Q: What does LDA give for InAl2P3 [P3m1] (+1% uniaxial strain along [1-100])?
A: The E_strained − E_unstrained is 0.765 meV/atom and the uniaxial stress (+ tensile, − compressive) is 1.123 GPa.

Task: estimate the PET-OMat-S (machine-learned potential) result for wurtzite CuCl [No. 186] (+3% biaxial strain in the (0001) plane, other dimensions held).
Answer: E_strained − E_unstrained 11.32 meV/atom and half-trace of the in-plane stress tensor (compression negative) 2.889 GPa

Q: What does LDA give for HfSSe [No. 156] (+1% biaxial strain in the (0001) plane)?
A: The E_strained − E_unstrained is 2.117 meV/atom and the half-trace of the in-plane stress tensor (compression negative) is 1.567 GPa.

Q: What does PET-MAD-S 1.6 (machine-learned potential) give for AgInSn [Cm] (+2% biaxial strain in the (010) plane, other dimensions held) (remark: doubtful)?
A: The E_strained − E_unstrained is 6.004 meV/atom and the half-trace of the in-plane stress tensor (compression negative) is 1.998 GPa.